Calculated properties

| Compound | Symmetry | Case | Functional | Remark | Result |
|---|---|---|---|---|---|
| V₂TaMoSi₄ | Pmm2, #25 | - | PBEsol | - | phonon-limited resistivity at 300 K 26 μΩ cm |
| PtAgZn₂ | Fm3̄m, #225 | - | PBEsol | without LO-TO splitting | top optical phonon 176 cm-1 |
| Rb₂K₂Sr₃CaBi₄ | Fmm2, #42 | - | optB88-vdW | - | energy of formation -0.7 eV/atom |
| Al₃PAs₂ | Imm2, #44 | - | PBEsol | - | longitudinal speed of sound in a polycrystal 6.341 km/s; transverse speed of sound in a polycrystal 3.553 km/s; elastic Debye temperature 420.1 K |
| Ru2SiP | P4/mmm | - | rev-vdW-DF2 | - | energy of formation -0.4 eV/atom |
| Hf₂ZrPtS₈ | C2/m, #12 | - | PBEsol | - | bulk modulus 43 GPa |
| BeZnTe₂ | R3m, #160 | - | MACE-MPA-0 (machine-learned potential) | - | volume 26 Å³/atom |
| HfCoCuSi₂ | I4̄m2, #119 | - | AM05 | - | energy of formation -0.6 eV/atom |
| Sc₂In₂AlN₅ | R3̄m, #166 | at 4.5 GPa | PBEsol | - | computed band gap 1.3 eV |
| Hf₄FeNi | P4/mmm, #123 | on the lattice of Ti4FeNi | PBEsol | without LO-TO splitting | top optical phonon 246 cm-1 |
| Cu2OSe | I-42d | - | HSE06 | - | volume 15 Å³/atom |
| AuAlS₂ | P4₂/m, #84 | - | PBEsol+D3(BJ) | - | volume 23 Å³/atom |